monoclinic CsIn<sub>3</sub>Te<sub>4</sub> (space group C2/c, no. 15) by DFT-HSE06 -> calculated energy band gap 1.63 eV